Simulation summary

Task: estimate the optB88-vdW//rev-vdW-DF2 result for the reaction chd* → cyclo[CH2CHCHCHCHCH]* + H* on Mo(110) precovered with 2.3 acac per nm² (1.75 nm² cell, acac: acetylacetonate, chd: 1,3-cyclohexadiene) (remark: the same calculation in rev-vdW-DF2 missed its lab check on clean surfaces' barriers; the layer has a lower arrangement that the search missed; the clean surface's cell may differ in width).
Answer: energy of the transition state less that on the clean surface, both relative to the gas 1.15 eV

Task: estimate the PBE0-D4//rev-vdW-DF2 result for solid In2(C4H11OSi)2(CH2SiMe3)4 (C4H11OSi has SMILES C[Si](C)(C)C[O-], CH2SiMe3 has SMILES C[Si](C)(C)[CH2-]) (molecular solid, P-1, 2 f.u. per primitive cell, assumed isostructural with the gallium analogue) (remark: the same calculation in rev-vdW-DF2 missed its lab check on differences between like compounds; melting and decomposition are ignored; this method overstates metal-organics' vapor pressures, on average over tenfold; a very soft mode may overstate the entropy and pressure).
Answer: log10 of the vapor pressure in Pa (25 °C) -4.0, log10 of the vapor pressure in Pa (125 °C) 2.3, log10 of the vapor pressure in Pa (175 °C) 4.4, log10 of the vapor pressure in Pa (225 °C) 6.0 and sublimation temperature at a vapor pressure of 1 Torr 395 K

Task: estimate the r2SCAN+rVV10 result for single Nb atom on free-standing ML 1H-WS2 with an in-plane S divacancy, both vacancies in the top face at adjacent sites (adatom arriving from the upper side, at its relaxed position).
Answer: Bader charge of Nb 0.91 e, Hirshfeld moment of Nb 0.34 μB, net spin moment 1 μB, shortest Nb-W distance 2.52 Å and shortest Nb-S distance 2.61 Å

Q: What does PBEsol ΔSCF on r2SCAN+rVV10 geometries give for an F atom (in F5Mo; bonded to Mo, and to Zn of the surface; F-Mo 1.98 Å, F-surface Zn 2.13 Å) of reacted MoF6 (split into F5MoO (with O from the slab, on Zn) and F (on Zn)) on fluorinated wurtzite ZnO(10-10) with 11.9 F per nm² (areal coverage of 0.75 per square nanometer) (remark: its lab check passed, but had no case like this; the surface is metastable, as it has a lower form; other products may be lower)?
A: The core-level F 1s binding energy (from the vacuum level of the adsorbate-free surface, calibrated to one measured line) is 691.69 eV.

Task: estimate the PBEsol on HSE06 geometries result for S on Si's site next to Se on Si's site in diamond cubic Si (Fd-3m) (charge +1, spin 1/2, about C3v symmetry, nucleus: Si with 4 Si at 2.35 to 2.37 Å, 3.79 Å from the atom with the most spin, mean of 6 alike) (remark: probably depends on the cell's size; sensitive to the k-mesh).
Answer: net spin on the atom (in its Voronoi cell) 0.009 electrons

Q: What does LDA on r2SCAN+rVV10 geometries give for (0001)-oriented wurtzite AlN between short-circuited (110)-oriented HfN electrodes (single-domain slab with 8 cation planes, HfN in the NaCl structure strained to fit it, atomically abrupt interfaces) (remark: the same calculation in HSE06 missed its lab check)?
A: The electron barrier (interface that the polarization points away from) is 2.48 eV, the electron barrier (interface that the polarization points toward) is 1.46 eV, the hole barrier (interface that the polarization points away from) is 1.80 eV and the hole barrier (interface that the polarization points toward) is 2.83 eV.

Task: estimate the r2SCAN on HSE06 geometries result for magnesium substituting for aluminum next to an aluminum vacancy in w-AlN (charge -1, spin 3/2, about Cs symmetry, nucleus: Al with 4 N at 1.83 to 1.90 Å, 1.83 Å from the atom with the most spin, mean of 2 alike) (remark: the isotropic part lacks core polarization).
Answer: isotropic ²⁷Al hyperfine coupling a -9.63 MHz and axial ²⁷Al hyperfine coupling b (A∥ = a + 2b) 0.45 MHz

Q: What does G0W0@ωB97X-D3(BJ)//ωB97X-D3(BJ) give for gaseous P(iPr)3 (name: triisopropylphosphine)?
A: The binding energy of occupied level 7 (counted from the highest, with levels of like energy grouped) is 14.2 eV, the binding energy of occupied level 8 (counted from the highest, with levels of like energy grouped) is 14.8 eV, the binding energy of occupied level 9 (counted from the highest, with levels of like energy grouped) is 15.4 eV, the binding energy of occupied level 10 (counted from the highest, with levels of like energy grouped) is 15.9 eV, the binding energy of occupied level 11 (counted from the highest, with levels of like energy grouped) is 17.0 eV and the binding energy of occupied level 12 (counted from the highest, with levels of like energy grouped) is 19.2 eV.

Task: estimate the rev-vdW-DF2 result for the reaction TaCp2N* → TaCpN* + (Cp)* on N-terminated ε-TaN(10-11) (remark: this method missed its lab check; an adsorbate's ring lies on the surface, and has nearly left its metal).
Answer: activation barrier from the adsorbed reactant 0.26 eV

Q: What does r2SCAN meta-GGA give for an O atom (bonded to 2 In and 1 Ga; 3.41 Å from the defect) at an O vacancy holding one H (charge -1; as H on metal; the missing O was bonded to 3 In and 1 Ga; nearest metals In at 2.1 Å, In at 2.2 Å, Ga at 2.5 Å, In at 2.7 Å and In at 3.6 Å) in amorphous In-Ga-O with In:Ga = 3:1 (remark: such values missed their lab check; a learned potential made the glass; it may ionize in a larger cell; metals trap two of the electrons, and in HSE06 such forms are almost never as stable as charge +1)?
A: The quadrupole coupling C_Q of ¹⁷O is 4.89 MHz and the field-gradient asymmetry η is 0.50.

Q: What does HSE06 on r2SCAN geometries give for Be-doped Si3Ge (P-4m2, 6.25% of Ge sites substituted, 7.5×10²⁰ cm⁻³) (non-SOC calculation, ordered alloy host at its undoped r2SCAN lattice constants, periodic neutral impurity array) (remark: this method missed its lab check)?
A: The calculated change in the band gap on doping (between the host-like band edges) is -0.125 eV.

Task: estimate the harmonic transition-state theory on RPBE//rev-vdW-DF2 result for the reaction Ti(CH3)2Cp2* → Ti(CH2)(CH3)Cp2* + H* on Si-terminated C54-TiSi2(111) precovered with 17.6 Ti per nm² (supercell area of 1.82 nm²) (remark: the program warned about an electronic state; may be too fast, as any rise to the separated fragments isn't counted).
Answer: log10 of the reaction probability per collision from the gas (300 °C) -0.1

Task: estimate the DFT (PBEsol) result for a 4-atom W cluster on hydroxylated monoclinic HfO2(-111), with 2.3 terminal OH and 2.3 bridging OH per nm² (lowest form found, unreacted with the surface) (remark: the same calculation in r2SCAN+rVV10 missed its lab check; rests on an intact structure that is metastable against reacting with the surface; a cluster reacted with the surface in this method).
Answer: binding energy per atom against isolated adatoms (positive if bound) 2.79 eV, energy per atom relative to the bulk metal 3.46 eV and binding energy per atom against free atoms (positive if bound) 5.68 eV

Q: What does rev-vdW-DF2 on r2SCAN+rVV10 geometries give for the reaction Zr-O + H2 → Zr-H + H-O of one molecule with one Zr-O bond in a-Zr2Al2O7 (for the bond with the lowest-energy transition state found) (remark: barely checked against measurements; a learned potential made the glass; probably about 0.2 eV too low, to judge by coupled cluster on molecules; the search is unsure in glasses with a metal)?
A: The activation barrier (from the molecule's lowest state beside the bond) is 0.39 eV.

Q: What does harmonic transition-state theory on rev-vdW-DF2 give for Si3H8* ⟶ SiH3SiH2SiH2* + H* on a 8.8 nm⁻² Cl-precovered, Si-terminated RhSi(011) surface (MnP type, b < a < c) (supercell area of 1.58 nm²) (remark: this method missed its lab check on clean surfaces' barriers; the barrier may be too low, as DFT didn't follow the whole path)?
A: The log10 of the forward rate constant in s⁻¹ (200 °C) is 12.8, the log10 of the forward rate constant in s⁻¹ (300 °C) is 12.9, the log10 of the forward rate constant in s⁻¹ (400 °C) is 12.9, the log10 of the backward rate constant in s⁻¹ (300 °C, per site at unit coverages) is 0.0 and the log10 of the reaction probability per collision from the gas (300 °C, if the layer doesn't block it) is -0.4.

Q: What does r2SCAN meta-GGA give for O-deficient antipolar orthorhombic (Pbca) ZrO2 with 3.12% of the O sites vacant, uncompensated (Zr32O62 supercell in its lowest-energy orientation, clamped to the +2% biaxially strained (111) plane of the polar phase) (remark: not checked against measurements)?
A: The energy relative to the polar Pca21 film is 1.0 meV per formula unit.

Task: estimate the ωB97M-V/SMD//B3LYP-D4 result for the third transition state in the aqueous cleavage of the Si-O bond of Si(OH)3-OSi(CH3)3 (a cluster model of a silylated oxide or low-k film) by HF (3 further explicit waters, etchant at 1 mol/L, associative path; at this point: Si-O breaks).
Answer: Si-O Wiberg bond order (bond to the leaving group) 0.24, intrinsic atomic orbital charge on the central Si 1.94 e and intrinsic atomic orbital charge on the leaving O -0.85 e

Task: estimate the DFT (PBEsol) result for a 3-atom Zn cluster on Ta(110) (lowest form found, unreacted with the surface) (remark: the same calculation in r2SCAN+rVV10 missed its lab check).
Answer: binding energy per atom against isolated adatoms (positive if bound) 0.09 eV, energy to detach one atom as an isolated adatom 0.16 eV, energy per atom relative to the bulk metal -0.30 eV and binding energy per atom against free atoms (positive if bound) 1.88 eV

Task: estimate the r2SCAN meta-GGA result for Al_Hf near the a-HfO2/a-InGaZn4O7 interface (z = 1.0 Å into a-HfO2 (z = 0 at interface 1), bonding neighbors: 5 O) (remark: one site in one model; a metastable level in HSE06; the glass itself may hold the carrier; the same calculation in HSE06 missed its lab check).
Answer: transition level above valence band of amorphous InGaZn4O7 (0/-1) 0.24 eV

Q: What does DFT (PBEsol) give for grain boundary diffusion of Ti along the Σ7 (321)[-111] symmetric tilt boundary in fcc Al (remark: the same calculation in r2SCAN missed its lab check; metastable, as the host can rebuild around the defect)?
A: The segregation energy from its most stable site in bulk Al (negative if bound) is 0.00 eV.

Task: estimate the HSE06 on r2SCAN geometries result for an O atom (bonded to 2 In and 1 Ga; to 3 In and 1 Ga without the defect; 2.79 Å from the defect) at an O vacancy (charge +2; the missing O was bonded to 2 In and 1 Ga; nearest metals In at 2.1 Å, Ga at 2.2 Å, In at 2.5 Å, In at 2.9 Å and In at 3.1 Å) in amorphous In-Ga oxide (In:Ga = 1:2) (remark: such values missed their lab check; a learned potential made the glass; includes a lasting rearrangement of the glass).
Answer: quadrupole coupling C_Q of ¹⁷O 4.09 MHz

Q: What does HSE06 hybrid DFT give for magnesium substituting for hafnium next to tungsten substituting for hafnium in ZrHfO4 (Pc) (ordered alloy, ground-state structure in each charge state) (remark: the supercell may bias an open shell's anisotropy; not checked against measurements)?
A: The change in formation energy at a hydrostatic volume change of -1.5% (charge -1, Fermi level at the valence band top) is -66 meV, the change in formation energy at a hydrostatic volume change of +1.5% (charge -1, Fermi level at the valence band top) is 55 meV, the change in formation energy at -2% biaxial strain in the (001) plane (charge -1, Fermi level at the valence band top) is -195 meV, the change in formation energy at -1% strain under uniaxial stress along [100] (charge -1, Fermi level at the valence band top) is -39 meV and the change in formation energy at +1% strain under uniaxial stress along [100] (charge -1, Fermi level at the valence band top) is 25 meV.

Q: What does ωB97M-V//r2SCAN+rVV10 give for the etch step (*O)3Si(OH) + HF(g) + H2O(g) → (*O)2SiF(OH) + *OH + H2O(g) (HF breaking the Si-O back bond, with H2O as the proton's relay) on amorphous SiO2 surface with an OH density of 4.1 nm⁻² (four-coordinate silicon site, initial bond distances to oxygen 1.60, 1.63, 1.64 and 1.64 Å, 1.45 nm² cell) (remark: not checked against measurements; one patch of a glass that a learned potential made; one site of one small amorphous model; the surface is metastable, as it has a lower form)?
A: The co-adsorption energy of both molecules before reaction (negative if bound) is -1.22 eV, the reaction energy (from the separated reactants to the separated products) is 0.05 eV, the reaction energy (from the separated reactants to the separated products, at the best site found) is -1.64 eV and the reaction energy (from the separated reactants to the adsorbed products, before desorption) is -0.65 eV.

Task: estimate the DFT (PBEsol) result for wurtzite GaN with Sr on 8.33% of the cation sites and Hf on 8.33% of the cation sites (stress-free, one quasi-random Ga40Sr4Hf4N48 cell, uniform polarization reversal through the layered hexagonal structure) (remark: not checked against measurements).
Answer: switching barrier 355.4 meV per formula unit, energy of the reversed state relative to the start, with the dopants left in place 18.6 meV per formula unit and spontaneous polarization (half the charge switched along c) 123.0 μC/cm²